Simulation summary

Crystal, Symmetry, System, Method, Remark, Result
CsRbTe3, Cmc21, -, DFT-r2SCAN, -, hole mass (harmonic mean over directions) 1.224 m_e
Al3Ge2NiY3, P31m, "Si-for-Ge substitution, 1 in every 6 substituted", r2SCAN+SOC, -, density of states within about 0.4 eV of the Fermi level 0.426 states/eV per atom
Al3CoNb2, P63/mmc, -, DFT-HSE06, -, calculated band gap 0.0 eV
HgSTeZn, P3m1, "neutral Zn vacancy defect (site 1 of 3), supercell size: 36 atoms", DFT (LDA), -, calculated gap between filled and empty levels 0.000 eV
Al5As6Ga2InP2, Cm, -, PET-MAD-S 1.6+D3(BJ) (machine-learned potential), -, bulk modulus 71 GPa
bcc Fe, Im-3m, "Sb substituting for Fe, 1 in 32", TM, -, density of states within about 0.4 eV of the Fermi level 0.847 states/eV per atom; spin polarisation near the Fermi level 29.55 %; net spin moment of the cell 67.47 μB; largest spin moment on one atom 2.253 μB
Al2NiSr(11-20) surface, R3m, thickness t = 8.4 Å, vdW-DF3-opt1, doubtful, density of states within about 0.2 eV of the Fermi level 0.587 states/eV per atom
Ge3Si, P3, -, optPBE-vdW, -, calculated gap between filled and empty levels 0.180 eV